Simulation summary

Compound & Symmetry & Method & Energy of formation [eV per atom] \\
\hline
MgZnHg4Te6 & Cm & PBEsol & -0.29 \\